Computed values

zinc blende AlN with Mg on 8.33% of the cation sites and V on 4.17% of the cation sites, stress-free, one quasi-random Al42Mg4V2N48 cell
functional: r2SCAN+rVV10
mean Bader charge of Al: 2.49 e
mean Bader charge of V: 2.00 e
mean Bader charge of Mg: 1.69 e
mean Bader charge of N: -2.40 e

P interstitial in a-TiB2, initially placed in the largest voids and relaxed, averaged over sites
functional: PBEsol on r2SCAN geometries
remark: the same calculation in r2SCAN missed its lab check; a learned potential made the glass; the glass settled further at some sites; single hops understate the barrier to diffusion
barrier of the easiest single hop: 1.70 eV

•Si≡O3 defect near the interface of SiO2 on Si-strained Si0.5Ge0.5(001), 3.6 Å into the amorphous SiO2 from interface 2, total charge 0, reaction: Si• + HF → Si-F + H
functional: RPBE
remark: one path at one site in one model; not checked against measurements
reaction energy from separated reactants to separated products: -0.68 eV

bare (110) face of InP, reaction In(CH3)3(g) → In(CH3)2* + CH3* (dissociative adsorption; In(CH3)2 goes to the P atom and CH3 to the In atom) at two bonded surface atoms (bare In and bare P), cell area 1.47 nm²
functional: HSE06-D3(BJ)//r2SCAN+rVV10
remark: not checked against measurements; other bonds change too
reaction energy (from the separated reactants to the product): -1.69 eV

bare amorphous Al2O3, O atom (bonded to C) of intact adsorbed CO, coverage 0.90 per nm²
functional: HSE06 ΔSCF on r2SCAN+rVV10 geometries
remark: one small patch, and a learned potential made the glass; less sure, as electrons probably drifted into a level that the hole pulls down
core-level O 1s binding energy (from the vacuum level of the adsorbate-free surface, calibrated to one measured line): 541.93 eV
core-level O 1s binding-energy shift (relative to the substrate's own line): 5.10 eV

amorphous Ga-Zn-O with Ga:Zn = 2:1, O atom (bonded to 2 Ga and 1 Zn; 3.23 Å from the defect) at interstitial H (charge +1; as a hydroxyl; nearest metals Ga at 2.3 Å, Ga at 2.6 Å, Ga at 2.7 Å, Ga at 3.1 Å and Ga at 3.3 Å)
functional: r2SCAN
remark: not checked against measurements; a learned potential made the glass; includes a lasting rearrangement of the glass; without the cell's charged background, about 0.2 eV higher per unit of positive charge; with the core hole its sign may differ
initial-state O 1s binding-energy shift (relative to its element's mean in the defect-free film): 0.10 eV
initial-state O 1s binding-energy shift (relative to the same atom without the defect): 0.39 eV

clean Ge(111)-(2×2) with adatoms, reaction SiH3Cl(g) → SiH3* + Cl* (dissociative adsorption; SiH3 goes to the Ge rest atom and Cl to the Ge adatom) at an adatom and the nearest rest atom (bare Ge and bare Ge), 1.66 nm² supercell
functional: RPBE//r2SCAN+rVV10
remark: not checked against measurements
adsorption energy before reaction (negative if bound): 0.19 eV
reaction energy (from the separated reactants to the product): -0.39 eV

rutile TiO2 (space group P42/mnm), Ag on Ti's site, charge +1, atom: O with 2 Ti at 1.95 to 2.01 Å and 1 Ag at 2.00 Å, 2.0 Å from the defect
functional: r2SCAN
remark: metastable, as the same atoms form a lower defect
Bader charge of O (ground state): -0.98 e
change in the Bader charge of O (from the perfect crystal): 0.19 e

GaInZnO4 (space group R3m, #160), Ga-site Hf (Hf_{Ga}), ordered structure, +1 charge state
functional: PBEsol (partly with r2SCAN force constants) + T-matrix
remark: not checked against measurements; the defect's scattering is probably a little low; a charged defect's resonance can depend on the cell's size; the real, disordered material conducts heat much less well
lowest resonant phonon-scattering frequency (sharp or broad, from the scattering phase shifts): 2.9 THz

layered hexagonal (held flat) AlN with Mg on 25% of the cation sites and Zr on 25% of the cation sites, with the dopants confined to every second basal plane, Al24Mg12Zr12N48 periodic cell, no epitaxial constraint, relaxed lattice
functional: r2SCAN+rVV10
effective coordination number of Mg: 4.7
mean bond length of Mg: 2.057 Å
effective coordination number of Al: 4.3
mean bond length of Al: 2.026 Å
effective coordination number of Zr: 4.7
mean bond length of Zr: 2.075 Å

Cl-precovered Rh(211) (5.6 Cl per nm²) with adsorbed HCl, supercell area of 1.07 nm²
functional: optB88-vdW//rev-vdW-DF2
remark: the same calculation in rev-vdW-DF2 missed its lab check on clean surfaces
adsorption energy (negative if bound): -0.53 eV

SiHCl3* dissociation to SiCl3* and H* on CH3CH(CH3)O-precovered (4.4 nm⁻²), Si-terminated C54-TiSi2(111), supercell area of 1.36 nm²
functional: harmonic transition-state theory on optB88-vdW//rev-vdW-DF2
remark: the same calculation in rev-vdW-DF2 missed its lab check on clean surfaces' barriers; the surface itself rearranges; the layer rearranges into a lower form than its reference; the layer has a lower arrangement that the search missed; the barrier may be too high, as the path starts above the reactants' lowest state; counts from the reactant's rearranged layer; the top may be too high, as its layer is in a higher form than the reactant's; the search may have missed a lower arrangement of the layer; the barrier may be too low, as DFT didn't follow the whole path; may be too fast, as any rise to the separated fragments isn't counted
log10 of the forward rate constant in s⁻¹ (200 °C): -3.0
log10 of the forward rate constant in s⁻¹ (300 °C): -0.2
log10 of the forward rate constant in s⁻¹ (400 °C): 1.8

Cl on O's site in amorphous In-Ga-Zn oxide (In:Ga:Zn = 2:3:1), at an O site originally bonded to Ga at 1.94 Å, Ga at 2.06 Å, In at 2.23 Å, In at 2.37 Å
functional: HSE06
remark: a learned potential made the glass; not checked against measurements; one site in one model
Fermi level, counted upwards from the conduction band minimum, at which the ion takes two electrons and parts into a neutral O vacancy and a distant ion (charge +1): 0.82 eV

c-BN, B-site Mn (Mn_{B}), M_tot = 2 μ_B at q = +2, M_tot = 1 μ_B at q = +1
functional: HISS
remark: such values missed their lab check
emission width at 0 K (electron capture at charge +2): 0.54 eV

polar orthorhombic (Pca21) ZrO2 with S on 6.25% of the anion sites, σ = 0, Zr32O60S4 cell, uniform +P → tetragonal → −P switching
functional: r2SCAN
remark: not checked against measurements; the tetragonal structure is distorted
switching barrier: 95.4 meV per formula unit
energy of the reversed state relative to the start, with the dopants left in place: 0.0 meV per formula unit
spontaneous polarization (half the charge switched along c): 63.2 μC/cm²

CuAl2 (space group I4/mcm), cleavage on the (001) plane, C16 structure, cut between atomic planes 1.20 Å apart, with Cu outermost on one side and Al on the other
functional: r2SCAN
rigid separation energy (at a rigid opening of 0.15 Å): 0.089 J/m²
rigid separation energy (at a rigid opening of 0.3 Å): 0.297 J/m²
rigid separation energy (at a rigid opening of 0.45 Å): 0.566 J/m²
rigid separation energy (at a rigid opening of 0.52 Å): 0.700 J/m²
rigid separation energy (at a rigid opening of 0.6 Å): 0.852 J/m²
rigid separation energy (at a rigid opening of 0.8 Å): 1.209 J/m²

amorphous CaMgSi2O6, reaction Mg-O + NH3 → Mg-NH2 + H-O of one molecule with one Mg-O bond, at one 1.99 Å bond picked as typical, with the attacked Mg bonded to 5 O, and the leaving O to 1 Si, 1 Mg and 1 Ca at angles of 101° and 114° to the bond
functional: transition-state theory on r2SCAN+rVV10
remark: not checked against measurements; a learned potential made the glass; other bonds change too; the search is unsure in glasses with a metal; includes the molecule's move from another atom, where it may react more easily; the product is barely a minimum; no tunnelling or back reaction
log10 of the rate constant in s⁻¹ (once the molecule is beside the bond, 400 °C): -1.9
log10 of the rate constant in s⁻¹ (once the molecule is beside the bond, 900 °C): 4.2

amorphous Nb2O5, reaction Nb-O + NH3 → Nb-NH2 + H-O of one molecule with one Nb-O bond, at one 2.01 Å bond picked as typical, with the attacked Nb bonded to 5 O, and the leaving O to 3 Nb at angles of 105° and 124° to the bond, at the transition state
functional: r2SCAN+rVV10
remark: a learned potential made the glass; other bonds change too
Bader charge of the attacked Nb: 2.73 e
Bader charge of the leaving O: -1.22 e
Bader charge of the molecule's N: -1.33 e
Bader charge of the transferred H: 0.63 e

an Al dangling bond (backed by three N) with added F near the interface of Si3N4 on the polar faces of Al0.25Ga0.75N, 0.7 Å into the Al0.25Ga0.75N from interface 1, the metal face, (0001), of Al0.25Ga0.75N against Si3N4
functional: HISS
remark: one site in one model; the site was built around H, so may be tight; a lower structure may be missing; not checked against measurements
binding energy (positive if bound) relative to a free F atom (charge 0 before and after): 6.98 eV
binding energy (positive if bound) relative to a free F atom (Fermi level at the VBM of Al0.25Ga0.75N): 3.29 eV
binding energy (positive if bound) relative to a free F atom (Fermi level at mid-gap of Al0.25Ga0.75N): 5.59 eV
binding energy (positive if bound) relative to a free F atom (Fermi level at the CBM of Al0.25Ga0.75N): 6.98 eV

amorphous InGaZnO_x (In/Ga/Zn molar ratio 5/1/6), Zn atom (bonded to 4 O at 1.95 to 1.98 Å), pristine, quenched model 6
functional: r2SCAN with semicore states
remark: such values missed their lab check; a learned potential made the glass
quadrupole coupling C_Q of ⁶⁷Zn: -7.7 MHz

the reaction AlH2(dmap)* → AlH(dmap)* + H* on Ni(111), dmap: 1-dimethylamino-2-propoxide
functional: optB88-vdW//rev-vdW-DF2
remark: this method puts whole depositions too far uphill
reaction energy (each species adsorbed separately): 0.46 eV

CaO (space group Fm-3m, #225), under uniaxial tension along [111], all other stress components relaxed
functional: PBEsol
remark: not checked against measurements; in r2SCAN an instability sets in before the peak
engineering tensile strain at the peak stress: 42.5 %

the reaction Ru(dmbd)(CO)3* → Ru(dmbd)(CO)2* + CO* on Al-terminated RuAl(100) precovered with 1.9 CH3CH(CH2)CH3 per nm², 1.61 nm² cell, dmbd: 2,3-dimethylbutadiene
functional: optB88-vdW//rev-vdW-DF2
remark: the same calculation in rev-vdW-DF2 missed its lab check on clean surfaces' barriers; the saddle has no imaginary mode on a rigid slab
activation barrier from the adsorbed reactant: 0.62 eV
energy of the transition state less that on the clean surface, both relative to the gas: -0.41 eV

amorphous In-Ga oxide (In:Ga = 1:5), O atom (neighbours Ga at 1.86 Å (which has 4 O), Ga at 1.88 Å (4 O), Ga at 1.96 Å (3 O); 2.9 Å from the defect) at an O vacancy (charge 0; the missing O was bonded to 3 Ga; nearest metals Ga at 1.4 Å, Ga at 1.5 Å, Ga at 2.3 Å, Ga at 2.7 Å and Ga at 3.4 Å), 1 eV broadening, energy scale calibrated to ZnO's measured peak
functional: LAK with a full core hole on r2SCAN geometries
remark: such values missed their lab check; a learned potential made the glass; includes a lasting rearrangement of the glass
onset of the O K-edge absorption (where the cross-section reaches 0.25 Mb): 533.01 eV
centroid of the O K-edge absorption (over 528 to 548 eV): 538.55 eV
peak energy of the O K-edge absorption (1st of 3 peaks): 535.0 eV
peak energy of the O K-edge absorption (2nd of 3 peaks): 541.5 eV
peak energy of the O K-edge absorption (3rd of 3 peaks): 546.1 eV